Simulation summary

atomic Cl adsorbate on Si-terminated Mo3Si(110) with a preadsorbed Cl density of 8.9 per nm², 1.35 nm² cell | rev-vdW-DF2 (remark: the layer rearranges into a higher form than its reference, and a lower one may exist) | net QTAIM charge on the adsorbate -0.48 e | change in work function due to adsorption -0.14 eV | highest harmonic vibrational frequency of the adsorbate 301 cm⁻¹
BH3 adsorbed at Ir(111) with 2.5 nm⁻² of pre-adsorbed Me-amd, 1.61 nm² cell, Me-amd: N,N'-dimethylacetamidinate | rev-vdW-DF2 | net QTAIM charge on the adsorbate -0.10 e | change in work function due to adsorption -0.06 eV | highest harmonic vibrational frequency of the adsorbate 1869 cm⁻¹